First-principles data

Calculations on nickel replacing indium in indium niobate (InNbO4) (P2/c) (1 out of 4) with vdW-DF-cx (remark: doubtful: it includes the strain energy of another functional's geometry) yield a substitution energy of 3.4 eV.

With GGA-PBEsol, we obtain for silver replacing manganese in MnFe2Al (I4/mmm) (1 out of 8) a substitution energy of 2.6 eV.